Calculated properties

At the DFT (PBE) level, FeZn (P4/mmm) shows a net moment of 1.2 μB/atom. At the DFT (r2SCAN) level, GaVF4 (C2/m) (remark: the magnetic order is undecided) shows a net moment of 0.5 μB/atom. At the DFT (r2SCAN) level, MnWO₄ (I4₁md) shows a net moment of 0.0 μB/atom. At the DFT (PBE) level, Nb₂BN (Cmcm) shows a net moment of 0.0 μB/atom. According to DFT (r2SCAN), Be₂B₉N₉ (R3m) has a net moment of 0.0 μB/atom. At the DFT (PBE) level, Sc2Zn3Al (R-3m) shows a net moment of 0.0 μB/atom. According to DFT (r2SCAN), GeV₂O₆ (Pnnm) has a net moment of 0.0 μB/atom. At the DFT (r2SCAN) level, BeCN₂ (Pc) shows a net moment of 0.0 μB/atom. At the DFT (r2SCAN) level, La₃EuO₄Se₂ (P3m1) (remark: the magnetic order is undecided) shows a net moment of 0.6 μB/atom. At the LAK level, K₂SrP₆ (P-6m2) shows a net moment of 0.0 μB/atom. At the DFT (r2SCAN) level, Li3Al2(PO4)3 (P1) shows a net moment of 0.0 μB/atom. According to DFT (r2SCAN), Zr₂MnFe₃ (Pmna) has a net moment of 1.2 μB/atom. At the r2SCAN+rVV10 level, AgHg₄O₄F (C2/c) shows a net moment of 0.0 μB/atom. According to DFT (r2SCAN), MgIrIn₂ (Cmcm) has a net moment of 0.0 μB/atom. At the r2SCAN+rVV10 level, Eu2HfO4 (I4/mmm) shows a net moment of 2.0 μB/atom. At the r2SCAN+rVV10 level, Ba₃MnFeO₅(OH)₂ (P1) shows a net moment of 0.0 μB/atom.